Computed values

crystal; space group; functional; r2SCAN frequency of the highest-lying Γ phonon before the LO-TO correction [cm-1]; highest phonon frequency calculated with r2SCAN [cm-1]
Mo₃NaS₃; P6₃/m; r2SCAN, harmonic; 358; 364